1. Pb5ZnS5Te (Cm): PET-OMat-S (machine-learned potential) (remark: without LO-TO splitting) highest Γ-point phonon frequency 296 cm⁻¹
2. BaMg2Ag2 (I4/mmm): HSE12s atomic volume 27.6 Å³/atom
3. VTe2 (R3m): rVV10 lowest ω_opt(Γ) (< 0 if imaginary) 86.17 cm⁻¹
4. Ba2PdAuP2 (P-6m2): rev-vdW-DF2 (remark: without LO-TO splitting) highest Γ-point phonon frequency 246 cm⁻¹
5. ordered Sr0.75Ba0.25S (Cmmm): MACE-MPA-0 (machine-learned potential) incompressibility 45 GPa
6. SrPdAl3 (I4mm), +3.38% shear strain between [001] and [110]: DFT (r2SCAN) mean nearest-neighbour distance 2.679 Å, shortest Al nearest-neighbour distance 2.531 Å, longest Al bond length in the first coordination shell 3.111 Å
7. CsNaZnO2 (C2/c): DFT (PBEsol) average high-frequency dielectric constant 3.847, isotropically averaged refractive index n(λ → ∞) 1.962
8. Zr4Ag4AlGa3 (Imm2): hybrid DFT (HSE06) electronic DOS in a window of about ±0.4 eV centered on the Fermi energy 0.489 states/eV per atom